Computed values

According to LAK on r2SCAN geometries, a Zn atom (with a share of the trapped electrons; neighbours O at 1.99, 2.02 and 2.26 Å; nearest metal Ga at 2.41 Å; 2.09 Å from the defect) at an O vacancy (charge 0; the missing O was bonded to 2 Ga and 2 Zn; nearest metals Zn at 2.1 Å, Ga at 2.2 Å, Ga at 2.2 Å, Zn at 2.3 Å and Ga at 3.5 Å) in a-GaZnO (Ga:Zn = 2:1) (remark: such values missed their lab check; a learned potential made the glass) has a QCC C_Q for Zn-67 of 23.3 MHz and a quadrupolar asymmetry of 0.30.